Computed values

amorphous SiO2 with 4.1 OH per nm², reaction O-H* + RuCpEt(CO)2 → O-Ru(C5H5)(CO)2* + C2H6 (RuCpEt(CO)2 = dicarbonyl(cyclopentadienyl)(ethyl)ruthenium) at a full inhibitor layer of bis(dimethylamino)dimethylsilane (bound by SiMe2(NMe2)2 + H* → SiC4H12N* + C2H7N; 2.1 per nm²), less one molecule per cell,, 1.45 nm² cell / HSE06-D3(BJ)//r2SCAN+rVV10 (remark: not checked against measurements; one patch of a glass that a learned potential made; the reference layer relaxed to a lower form; the slab has a lower form) / ΔE‡ relative to the separated reactants 1.13 eV / E_a from the adsorbed state 1.97 eV / change in transition-state energy due to the inhibitor (inhibited − uninhibited, most favorable site on each) 1.07 eV / reaction energy from the separated reactants to the adsorbed products -0.64 eV / ΔE_rxn (separated reactants → separated products) -0.40 eV
bare Cu(111) surface, reaction Ru(C6H6)(chd) → C12H13Ru* + H* (by C-H scission; Ru(C6H6)(chd) = (benzene)(1,3-cyclohexadiene)ruthenium) at a full inhibitor layer of aniline (bound by aniline → C6H6N* + ½ H2; 5.4 per nm²), less one molecule per cell,, surface cell area 1.48 nm² / optB88-vdW//r2SCAN+rVV10 (remark: not checked against measurements; a higher saddle may lie on the way; an unconfirmed saddle) / ΔE‡ relative to the separated reactants 2.77 eV / E_a from the adsorbed state 3.60 eV / change in transition-state energy due to the inhibitor (inhibited − uninhibited, most favorable site on each) 2.54 eV